Calculated properties

crystal & space group & case & theory & remark & surface energy per unit area [J/m²] \\
\hline
ZnRh2La2 & C2/c, no. 15 & (001) surface, 11.5 Å film & PET-OMAD-S (machine-learned potential) & - & 1.33 \\
Sn3Ba2O8 & C2/m, no. 12 & (110) surface, 11.4 Å film & DFT-HSE06 & - & 0.80 \\
Li4NaNBr2 & R-3m, no. 166 & (11-20) surface, 5.7 Å film & DFT-PBEsol & - & 0.31 \\
SrBaGe3 & Cmcm, no. 63 & (100) surface, 9.7 Å film & DFT-PBEsol & - & 0.85 \\
FeAsSe & P21/c & (010) surface, 5.8 Å film & DFT-HSE06 & doubtful: it includes the strain energy of another functional's geometry & 1.11 \\
pyrite-type MgTe2 & - & (110) surface, 12.4 Å film & DFT-r2SCAN & - & 0.48 \\
TlCsTeSe2 & C2/m, no. 12 & (010) surface, 8.1 Å film & DFT (LDA) & doubtful: it includes the strain energy of another functional's geometry & 0.31 \\
Zr4PdAu & P4/mmm & (110) surface, 7.0 Å film & r2SCAN+D3(BJ)-ATM & doubtful: it includes the strain energy of another functional's geometry & 2.05 \\